Q: What does r²SCAN with HSE06 band edges give for the point defect V(O) in triclinic La2Si2O7 (lanthanum pyrosilicate) (P1) (site 1a at 0.64 0.04 0.01) (remark: further charges may be stable)?
A: The emission FWHM at room temperature for hole capture in charge state 0 is 0.77 eV.

Task: estimate the r²SCAN with HSE06 band edges result for the point defect N(O) in monoclinic Rb4ThMo4O16 (C2/c) (site 8f at 0.06 0.44 0.37) (remark: further charges may be stable).
Answer: emission FWHM at room temperature for electron capture in charge state 0 0.69 eV

Q: What does r²SCAN with HSE06 band edges give for the point defect Ti(i) in tetragonal PdTiO4 (I4_1md) (remark: further charges may be stable)?
A: The emission FWHM at room temperature for hole capture in charge state +2 is 0.40 eV.

Q: What does r²SCAN with HSE06 band edges give for the point defect Be(Mg) in monoclinic MgBe2S3 (Cc)?
A: The emission FWHM at room temperature for electron capture in charge state +1 is 0.60 eV.

Task: estimate the r²SCAN with HSE06 band edges result for the point defect Zn(Ba) in monoclinic BaZn2(AsO4)2 (P2_1/c).
Answer: emission FWHM at room temperature for electron capture in charge state +1 0.70 eV

Task: estimate the r²SCAN+rVV10 with HSE06 band edges result for the point defect V(Se) in monoclinic ordered CuAlTe1.5Se0.5 (C2).
Answer: emission FWHM at room temperature for hole capture in charge state -1 0.20 eV

Task: estimate the DD-RSH-CAM result for Zr on Sc's site in YScO3 (Ibca) (site 8c at 0.46 0 0.25).
Answer: emission FWHM at room temperature for hole capture in charge state 0 0.77 eV

Q: What does r²SCAN with HSE06 band edges give for the point defect Sb(i) in weberite calcium pyroantimonate (remark: further charges may be stable)?
A: The emission FWHM at room temperature for electron capture in charge state +5 is 0.66 eV.

Task: estimate the r²SCAN with HSE06 band edges result for the point defect V(O) in tetragonal Ba3Hf2O7 (I4/mmm) (site 2b at 0 0 0.5) (remark: further charges may be stable).
Answer: emission FWHM at room temperature for hole capture in charge state +1 0.57 eV

Q: What does r²SCAN with HSE06 band edges give for the point defect N(O) in fergusonite lanthanum orthoniobate (C2/c) (site 8f at 0.24 0.47 0.18)?
A: The emission FWHM at room temperature for electron capture in charge state 0 is 0.66 eV.

Q: What does r²SCAN with HSE06 band edges give for the point defect Sn(Bi) in triclinic BiZn2VO6 (P-1) (remark: further charges may be stable)?
A: The emission FWHM at room temperature for hole capture in charge state -1 is 0.54 eV.

Q: What does r²SCAN with HSE06 band edges give for the point defect Al(Ti) in hexagonal zinc metatitanate?
A: The emission FWHM at room temperature for electron capture in charge state 0 is 0.63 eV.

Task: estimate the DD-RSH-CAM result for the point defect N(Ga) in monoclinic ordered Ga0.125Al0.875N (Cm).
Answer: emission FWHM at room temperature for electron capture in charge state +1 0.62 eV

Task: estimate the r²SCAN with HSE06 band edges result for the point defect Zr(Sc) in monoclinic SrSc2F8 (C2/m) (remark: further charges may be stable).
Answer: emission FWHM at room temperature for hole capture in charge state 0 0.73 eV

Q: What does r²SCAN+rVV10 with HSE06 band edges give for the point defect B(Si) in dehydroxylated pyrophyllite (Al2Si4O11) (site 2i at 0.23 0.51 0.7) (remark: further charges may be stable)?
A: The emission FWHM at room temperature for electron capture in charge state 0 is 0.79 eV.

Q: What does r²SCAN with HSE06 band edges give for the point defect Pb(Bi) in orthorhombic CaBi2Ta2O9 (calcium bismuth tantalate) (Cmc2_1)?
A: The emission FWHM at room temperature for electron capture in charge state 0 is 0.62 eV.

Q: What does r²SCAN with HSE06 band edges give for the point defect O(i) in columbite-type magnesium metavanadate (remark: further charges may be stable)?
A: The emission FWHM at room temperature for electron capture in charge state +1 is 0.69 eV.

Q: What does r²SCAN with HSE06 band edges give for the point defect Ti(i) in B-tantalum(V) oxide?
A: The emission FWHM at room temperature for hole capture in charge state +3 is 0.65 eV.

Q: What does r²SCAN with HSE06 band edges give for N on C's site in rhombohedral B4C (R-3m) (site 6c at 0 0 0.11)?
A: The emission FWHM at room temperature for hole capture in charge state 0 is 0.42 eV.

Task: estimate the r²SCAN with HSE06 band edges result for the point defect Mn(W) in trigonal TmAcWO6 (P312).
Answer: emission FWHM at room temperature for electron capture in charge state -1 0.59 eV

Q: What does r²SCAN with HSE06 band edges give for the point defect Dy(i) in orthorhombic Dy2OS2 (Pnma)?
A: The emission FWHM at room temperature for hole capture in charge state +2 is 0.40 eV.

Task: estimate the r²SCAN with HSE06 band edges result for the point defect Mg(Ga) in hexagonal Ga(IO3)3 (gallium(III) iodate) (P6_3).
Answer: emission FWHM at room temperature for electron capture in charge state 0 0.72 eV

Q: What does r²SCAN with HSE06 band edges give for the point defect V(O) in orthorhombic Ba2SrO3 (Immm) (site 4j at 0.5 0 0.15) (remark: further charges may be stable)?
A: The emission FWHM at room temperature for hole capture in charge state +1 is 0.46 eV.

Task: estimate the r²SCAN with HSE06 band edges result for the point defect V(Si) in olivine-type calcium thiosilicate (remark: further charges may be stable).
Answer: emission FWHM at room temperature for hole capture in charge state -2 0.53 eV

Task: estimate the r²SCAN with HSE06 band edges result for the point defect V(F) in Ruddlesden-Popper K3Zn2F7 (site 2b at 0 0 0.5).
Answer: emission FWHM at room temperature for hole capture in charge state -1 0.86 eV

Q: What does r²SCAN with HSE06 band edges give for the point defect Ti(Ta) in cubic Sr2CoTaO6 (Fm-3m) (remark: further charges may be stable)?
A: The emission FWHM at room temperature for electron capture in charge state 0 is 0.48 eV.

Q: What does r²SCAN with HSE06 band edges give for the point defect V(F) in trigonal Cs2HfF6 (caesium hexafluorohafnate) (P-3m1)?
A: The emission FWHM at room temperature for hole capture in charge state 0 is 0.70 eV.

Q: What does r²SCAN with HSE06 band edges give for Ce on Ca's site in CaAlO(BO3) (Ccc2) (remark: further charges may be stable)?
A: The emission FWHM at room temperature for electron capture in charge state +2 is 0.76 eV.

Task: estimate the r²SCAN+rVV10 with HSE06 band edges result for Zr on Ac's site in CaAcAgTe3 (P21/m).
Answer: emission FWHM at room temperature for hole capture in charge state 0 0.27 eV

Task: estimate the r²SCAN+rVV10 with HSE06 band edges result for N on S's site in Rb3Pr3P4S16 (P-1) (site 2i at 0.45 0.1 0.38) (remark: further charges may be stable).
Answer: emission FWHM at room temperature for electron capture in charge state 0 0.56 eV

Task: estimate the r²SCAN with HSE06 band edges result for the point defect Ge(i) in triclinic Ca5Ge3O11 (P-1) (remark: further charges may be stable).
Answer: emission FWHM at room temperature for electron capture in charge state +4 0.75 eV

Task: estimate the r²SCAN with HSE06 band edges result for the point defect N(O) in monoclinic SrMgP3O2N5 (P2_1/c) (site 4e at 0.21 0.09 0.13).
Answer: emission FWHM at room temperature for electron capture in charge state 0 0.73 eV